First-principles data

With DSH, we obtain for the rubidium strontium cadmium oxide Rb₂SrCd₂O₄ (space group No. 12) (constrained to the Rb₂BaCd₂O₄ lattice) a theoretical E_gap of 3.94 eV.
With HSE06, we obtain for the Pt-Co-Cu-Al compound PtCoCuAl₂ (space group No. 8) a theoretical E_gap of 0.00 eV.